Simulation summary

According to DFT (r2SCAN), TiCo2Pt in P4/mmm, #123 (ε_biax = -2.25% in the (001) plane) (remark: doubtful) has a lowest optical phonon at the zone centre (negative if imaginary) of 152.5 cm⁻¹.

According to PET-OMAD-S (machine-learned potential), In2Al2NP3 in Pmm2, #25 (-1.5% strain applied along the [010] axis) has a lowest optical phonon at the zone centre (negative if imaginary) of 63.24 cm⁻¹.